DFT results

Formula & System & Method & Remark & Percentage contribution of molybdenum to the conduction band minimum (CBM) [%] & CBM exchange splitting ΔE$_{ex}$ (minority − majority) [eV] \\
\hline
rutile GeO$_{2}$:Mo (P42/mnm) with Mo_Ge on 4.17% of Ge sites, 1.5×10²¹ cm⁻³ & periodic charge-neutral doping, pristine r2SCAN lattice constants, SOC not included & r²SCAN & not checked against measurements & 0.6 & 0.016 \\
Ia-3 In$_{2}$O$_{3}$ with 4.8×10²⁰ Mo atoms/cm³ occupying 1.56% of the In positions & periodic neutral impurity centers of point group -3, first coordination shell of 6 O, pristine r2SCAN lattice vectors, non-SOC calculation & LAK on r²SCAN geometries & not checked against measurements; another form is close in energy, and other methods may prefer it; dopant states pin the Fermi level, so the carrier count is an estimate & 5.1 & 0.033 \\